Relaxed structures from a DFT study of the ligand transfer F* + Hacac → acac* + HF, which hands acac to a top Zn atom (originally bonded to 4 F and 1 O) on fluorinated wurtzite ZnO(10-10), with 11.9 F per nm²

They can include metastable forms and reference structures, such as a clean host or a free molecule. Learned potentials proposed many of the starting structures, and made any amorphous part.

A slab (C5F32H8O50Zn64), relaxed in r2SCAN+rVV10 with the first 72 atoms held:
159
Lattice="12.232 0 0 -5.4269 10.9622 0 0 0 30" pbc="T T F"
F 7.604 2.604 6
F 3.189 5.344 6
F -1.225 8.085 6
F 6.592 10.825 6
F 5.708 0.108 6.566
F 1.293 2.848 6.566
F 9.11 5.589 6.566
F 4.696 8.329 6.566
Zn 0.763 1.065 7.164
Zn 8.58 3.806 7.164
Zn 4.166 6.546 7.164
Zn -0.249 9.287 7.164
Zn 6.806 1.475 7.353
Zn 2.391 4.216 7.353
Zn -2.023 6.957 7.353
Zn 5.794 9.697 7.353
O 2.419 0.333 7.753
O 10.237 3.073 7.753
O 5.822 5.814 7.753
O 1.407 8.554 7.753
F 8.484 0.379 7.923
F 4.069 3.119 7.923
F -0.345 5.86 7.923
F 7.472 8.6 7.923
O 11.643 0.29 8.563
Zn 10.093 1.431 8.645
O 7.228 3.031 8.563
Zn 5.678 4.171 8.645
O 2.813 5.771 8.563
Zn 1.264 6.912 8.645
O -1.601 8.512 8.563
Zn -3.151 9.652 8.645
Zn 3.641 1.34 8.679
Zn -0.774 4.081 8.679
Zn 7.043 6.822 8.679
Zn 2.629 9.562 8.679
F 5.519 0.695 8.988
F 1.105 3.436 8.988
F 8.922 6.176 8.988
F 4.507 8.917 8.988
Zn 12.2 0.006 10.413
Zn 7.785 2.747 10.413
Zn 3.371 5.487 10.413
Zn -1.044 8.228 10.413
O 9.46 1.704 10.505
O 5.045 4.444 10.505
O 0.63 7.185 10.505
O -3.784 9.925 10.505
O 3.331 1.725 10.573
O -1.083 4.466 10.573
O 6.734 7.206 10.573
O 2.319 9.947 10.573
Zn 6.114 0.017 10.766
Zn 1.699 2.757 10.766
Zn -2.716 5.498 10.766
Zn 5.102 8.238 10.766
Zn 9.171 0.023 11.44
Zn 10.832 2.724 11.447
Zn 4.756 2.763 11.44
Zn 0.342 5.504 11.44
Zn 6.417 5.465 11.447
Zn -4.073 8.244 11.44
Zn 2.002 8.205 11.447
Zn -2.412 10.946 11.447
O 0.27 1.677 11.48
O 6.446 1.766 11.519
O 8.087 4.417 11.48
O 2.031 4.507 11.519
O -2.384 7.247 11.519
O 3.673 7.158 11.48
O -0.742 9.898 11.48
O 5.433 9.988 11.519
O 2.475 0.298 13.332
O 8.652 0.379 13.314
Zn 0.786 1.32 13.339
O 10.295 3.015 13.348
O 4.25 3.139 13.312
O -0.167 5.85 13.336
Zn 4.23 6.792 13.327
O 1.46 8.51 13.344
O 7.664 8.579 13.317
Zn -0.195 9.58 13.337
Zn 6.987 1.415 13.37
Zn 8.627 4.08 13.364
Zn 2.565 4.153 13.375
O 5.922 5.779 13.356
Zn -1.832 6.904 13.374
Zn 5.993 9.609 13.361
Zn 3.897 1.391 14.05
Zn 2.897 9.592 14.036
Zn -0.521 4.104 14.08
Zn 7.399 6.81 14.091
O 5.546 0.363 14.22
O 1.133 3.07 14.191
O 4.533 8.559 14.17
O 11.635 0.337 14.296
O 7.285 3.057 14.335
O 2.829 5.848 14.29
O 9.043 5.791 14.258
O -1.54 8.584 14.306
Zn 9.959 1.374 14.449
Zn 5.622 4.095 14.416
Zn 1.146 6.857 14.436
Zn -3.236 9.586 14.405
F 6.723 7.556 15.811
F 3.283 1.973 15.854
F 2.265 10.164 15.856
F -1.037 4.51 15.976
Zn 4.844 8.16 16.039
Zn 5.842 0.017 16.111
Zn 0.033 0.06 16.123
Zn 1.399 2.71 16.086
Zn 3.466 5.543 16.12
Zn 7.93 2.844 16.22
O 4.977 4.378 16.233
Zn 9.375 5.519 16.228
Zn -0.96 8.347 16.177
O -3.811 9.96 16.229
O 9.395 1.607 16.323
O 0.558 7.147 16.318
F -2.741 7.474 16.573
F 1.883 4.494 16.735
O 7.881 4.599 16.832
F 5.273 9.912 16.834
F 6.27 1.777 16.917
O 0.224 1.672 17.05
O 3.649 7.181 17.03
O -0.79 9.982 17.085
Zn 9.017 0.015 17.449
Zn 7.927 8.411 17.443
Zn 4.58 2.873 17.462
Zn 0.14 5.565 17.521
Zn 1.973 7.941 17.535
Zn 6.297 5.267 17.585
Zn -2.477 10.727 17.584
Zn 10.843 2.285 17.797
F -1.814 5.699 18.096
F 3.486 1.529 18.306
F 6.816 7.047 18.259
F 2.479 9.648 18.302
H -2.244 4.553 18.558
O 0.095 3.927 18.678
F 9.686 3.592 18.764
F 5.318 4.096 18.809
O 1.345 6.514 18.849
F -3.483 9.551 18.79
F 10.048 0.843 18.856
H 0.963 1.555 19.414
H 3.922 6.948 19.44
C 0.945 3.661 19.595
C 2.119 5.881 19.684
C 1.937 4.552 20.048
C 0.844 2.302 20.204
C 3.243 6.675 20.254
H -0.16 2.17 20.616
H 2.857 7.608 20.673
H 2.629 4.162 20.779
H 1.585 2.13 20.98
H 3.798 6.125 21.009

A slab (C5F32H8O50Zn64), relaxed in r2SCAN+rVV10 with the first 72 atoms held:
159
Lattice="12.232 0 0 -5.4269 10.9622 0 0 0 30" pbc="T T F"
F 7.604 2.604 6
F 3.189 5.344 6
F -1.225 8.085 6
F 6.592 10.825 6
F 5.708 0.108 6.566
F 1.293 2.848 6.566
F 9.11 5.589 6.566
F 4.696 8.329 6.566
Zn 0.763 1.065 7.164
Zn 8.58 3.806 7.164
Zn 4.166 6.546 7.164
Zn -0.249 9.287 7.164
Zn 6.806 1.475 7.353
Zn 2.391 4.216 7.353
Zn -2.023 6.957 7.353
Zn 5.794 9.697 7.353
O 2.419 0.333 7.753
O 10.237 3.073 7.753
O 5.822 5.814 7.753
O 1.407 8.554 7.753
F 8.484 0.379 7.923
F 4.069 3.119 7.923
F -0.345 5.86 7.923
F 7.472 8.6 7.923
O 11.643 0.29 8.563
Zn 10.093 1.431 8.645
O 7.228 3.031 8.563
Zn 5.678 4.171 8.645
O 2.813 5.771 8.563
Zn 1.264 6.912 8.645
O -1.601 8.512 8.563
Zn -3.151 9.652 8.645
Zn 3.641 1.34 8.679
Zn -0.774 4.081 8.679
Zn 7.043 6.822 8.679
Zn 2.629 9.562 8.679
F 5.519 0.695 8.988
F 1.105 3.436 8.988
F 8.922 6.176 8.988
F 4.507 8.917 8.988
Zn 12.2 0.006 10.413
Zn 7.785 2.747 10.413
Zn 3.371 5.487 10.413
Zn -1.044 8.228 10.413
O 9.46 1.704 10.505
O 5.045 4.444 10.505
O 0.63 7.185 10.505
O -3.784 9.925 10.505
O 3.331 1.725 10.573
O -1.083 4.466 10.573
O 6.734 7.206 10.573
O 2.319 9.947 10.573
Zn 6.114 0.017 10.766
Zn 1.699 2.757 10.766
Zn -2.716 5.498 10.766
Zn 5.102 8.238 10.766
Zn 9.171 0.023 11.44
Zn 10.832 2.724 11.447
Zn 4.756 2.763 11.44
Zn 0.342 5.504 11.44
Zn 6.417 5.465 11.447
Zn -4.073 8.244 11.44
Zn 2.002 8.205 11.447
Zn -2.412 10.946 11.447
O 0.27 1.677 11.48
O 6.446 1.766 11.519
O 8.087 4.417 11.48
O 2.031 4.507 11.519
O -2.384 7.247 11.519
O 3.673 7.158 11.48
O -0.742 9.898 11.48
O 5.433 9.988 11.519
O 2.484 0.298 13.339
O 8.659 0.39 13.306
Zn 0.807 1.344 13.349
O 10.311 3.04 13.347
O 4.241 3.13 13.311
Zn 8.616 4.049 13.336
O 5.88 5.772 13.342
O -0.149 5.865 13.328
Zn 4.188 6.796 13.345
O 7.662 8.604 13.308
Zn -0.195 9.549 13.342
Zn 6.981 1.411 13.375
Zn 2.558 4.154 13.383
Zn -1.828 6.884 13.369
O 1.477 8.498 13.355
Zn 5.992 9.628 13.358
Zn 7.328 6.847 14.034
Zn 2.903 9.598 14.04
Zn 3.911 1.38 14.064
Zn -0.508 4.13 14.106
O 5.553 0.342 14.211
O 1.131 3.084 14.237
O 8.959 5.804 14.172
O 4.546 8.566 14.177
O 11.667 0.34 14.302
O 7.269 3.068 14.346
O 2.841 5.818 14.349
O -1.533 8.546 14.322
Zn 9.995 1.371 14.406
Zn 5.585 4.102 14.417
Zn -3.208 9.573 14.396
Zn 1.157 6.845 14.485
F 6.737 7.489 15.83
F 2.318 10.263 15.834
F 3.327 2.023 15.858
F -1.111 4.786 15.894
Zn 4.866 8.182 16.047
Zn 0.087 0.037 16.122
Zn 1.436 2.742 16.146
Zn 9.249 5.441 16.066
Zn 0.429 10.916 16.104
Zn 7.918 2.793 16.197
Zn 3.464 5.509 16.204
Zn -0.93 8.261 16.196
O -3.792 9.878 16.224
O 9.468 1.644 16.27
O 5.034 4.376 16.268
O 0.635 7.151 16.358
F -2.673 7.293 16.66
F 6.313 1.718 16.896
F 1.864 4.497 16.884
F 5.285 9.947 16.858
O -0.823 9.942 17.025
O 0.315 1.622 17.078
O 8.046 4.458 17.052
O 3.751 7.154 17.062
Zn 7.991 8.348 17.429
Zn 9.041 0.073 17.452
Zn 4.64 2.825 17.477
Zn 10.874 2.332 17.634
Zn 6.371 5.202 17.608
Zn 2.089 7.878 17.636
Zn -2.473 10.705 17.59
Zn 0.141 5.669 17.716
F 3.554 1.47 18.301
F -0.658 3.998 18.304
F 6.996 6.938 18.285
F 2.542 9.669 18.268
F 9.86 1.177 18.825
F 5.482 3.956 18.818
F -3.491 9.535 18.789
F 1.444 6.561 18.883
O -1.221 6.765 18.854
H 9.133 4.9 18.986
H -0.652 8.271 19.275
C -2.017 6.538 19.83
O -0.718 9.06 19.879
C 9.526 5.223 19.953
H -1.978 4.471 20.267
H 8.719 5.268 20.682
C -2.254 7.532 20.801
C -1.622 8.758 20.779
H -2.337 10.688 21.187
H -2.984 7.342 21.574
C -1.903 9.85 21.738
H -0.969 10.204 22.178
H -2.592 9.536 22.516

A slab (C5F31H7O50Zn64), relaxed in r2SCAN+rVV10 with the first 72 atoms held:
157
Lattice="12.232 0 0 -5.4269 10.9622 0 0 0 30" pbc="T T F"
F 7.604 2.604 6
F 3.189 5.344 6
F -1.225 8.085 6
F 6.592 10.825 6
F 5.708 0.108 6.566
F 1.293 2.848 6.566
F 9.11 5.589 6.566
F 4.696 8.329 6.566
Zn 0.763 1.065 7.164
Zn 8.58 3.806 7.164
Zn 4.166 6.546 7.164
Zn -0.249 9.287 7.164
Zn 6.806 1.475 7.353
Zn 2.391 4.216 7.353
Zn -2.023 6.957 7.353
Zn 5.794 9.697 7.353
O 2.419 0.333 7.753
O 10.237 3.073 7.753
O 5.822 5.814 7.753
O 1.407 8.554 7.753
F 8.484 0.379 7.923
F 4.069 3.119 7.923
F -0.345 5.86 7.923
F 7.472 8.6 7.923
O 11.643 0.29 8.563
Zn 10.093 1.431 8.645
O 7.228 3.031 8.563
Zn 5.678 4.171 8.645
O 2.813 5.771 8.563
Zn 1.264 6.912 8.645
O -1.601 8.512 8.563
Zn -3.151 9.652 8.645
Zn 3.641 1.34 8.679
Zn -0.774 4.081 8.679
Zn 7.043 6.822 8.679
Zn 2.629 9.562 8.679
F 5.519 0.695 8.988
F 1.105 3.436 8.988
F 8.922 6.176 8.988
F 4.507 8.917 8.988
Zn 12.2 0.006 10.413
Zn 7.785 2.747 10.413
Zn 3.371 5.487 10.413
Zn -1.044 8.228 10.413
O 9.46 1.704 10.505
O 5.045 4.444 10.505
O 0.63 7.185 10.505
O -3.784 9.925 10.505
O 3.331 1.725 10.573
O -1.083 4.466 10.573
O 6.734 7.206 10.573
O 2.319 9.947 10.573
Zn 6.114 0.017 10.766
Zn 1.699 2.757 10.766
Zn -2.716 5.498 10.766
Zn 5.102 8.238 10.766
Zn 9.171 0.023 11.44
Zn 10.832 2.724 11.447
Zn 4.756 2.763 11.44
Zn 0.342 5.504 11.44
Zn 6.417 5.465 11.447
Zn -4.073 8.244 11.44
Zn 2.002 8.205 11.447
Zn -2.412 10.946 11.447
O 0.27 1.677 11.48
O 6.446 1.766 11.519
O 8.087 4.417 11.48
O 2.031 4.507 11.519
O -2.384 7.247 11.519
O 3.673 7.158 11.48
O -0.742 9.898 11.48
O 5.433 9.988 11.519
O 2.48 0.284 13.341
O 8.627 0.407 13.294
Zn 0.799 1.313 13.336
O 10.3 3.031 13.325
O 4.246 3.138 13.307
Zn 8.62 4.067 13.349
O -0.165 5.843 13.346
Zn 4.242 6.821 13.336
O 1.46 8.528 13.319
O 7.669 8.584 13.328
Zn -0.225 9.555 13.349
Zn 6.952 1.422 13.382
Zn 2.566 4.163 13.375
O 5.931 5.805 13.351
Zn -1.849 6.891 13.387
Zn 5.995 9.602 13.368
Zn 3.9 1.383 14.039
Zn 2.864 9.63 14.028
Zn -0.519 4.099 14.088
Zn 7.408 6.832 14.136
O 5.536 0.344 14.229
O 1.142 3.069 14.196
O 4.497 8.6 14.179
O 11.626 0.347 14.281
O 7.253 3.081 14.333
O 9.026 5.746 14.262
O 2.869 5.838 14.316
O -1.529 8.552 14.339
Zn 9.958 1.384 14.381
Zn 5.588 4.132 14.39
Zn 1.184 6.876 14.393
Zn -3.224 9.564 14.453
F 3.342 2.045 15.842
F 6.559 7.543 15.799
F 2.273 10.233 15.854
F -1.095 4.35 16.012
Zn -0.013 0.138 16.123
Zn 1.451 2.694 16.079
Zn 4.738 8.239 16.064
Zn 0.355 10.881 16.113
O 9.421 1.681 16.241
Zn 7.878 2.856 16.181
O 5.046 4.405 16.248
Zn 3.504 5.559 16.159
O 0.667 7.208 16.239
F -3.147 7.571 16.162
O -3.859 10.053 16.236
Zn 9.332 5.565 16.254
Zn -1.075 8.16 16.276
F 1.897 4.483 16.801
F 6.275 1.712 16.884
F 5.227 9.991 16.892
O 0.239 1.73 17.075
O 8.057 4.486 17.084
O 3.656 7.181 17.106
O -0.842 9.869 17.078
Zn 8.992 0.149 17.448
Zn 4.623 2.85 17.445
Zn 0.167 5.589 17.372
Zn 7.827 8.46 17.401
Zn 10.801 2.506 17.547
F -1.588 6.443 17.536
Zn 1.975 7.979 17.531
Zn 6.38 5.224 17.608
Zn -2.491 10.692 17.591
F 6.844 7.02 18.248
F 3.521 1.49 18.275
F 2.533 9.702 18.286
O -0.355 4.043 18.595
F 9.802 1.328 18.782
F 5.358 4.043 18.808
O 1.234 6.516 18.815
F -3.518 9.503 18.778
H 0.484 1.629 19.512
C 0.411 3.731 19.593
H 3.769 6.67 19.555
C 1.848 5.817 19.711
C 1.449 4.533 20.091
C 0.172 2.403 20.223
C 3.035 6.459 20.341
H -0.895 2.255 20.398
H 2.742 7.422 20.766
H 2.027 4.087 20.887
H 0.726 2.279 21.149
H 3.494 5.838 21.105
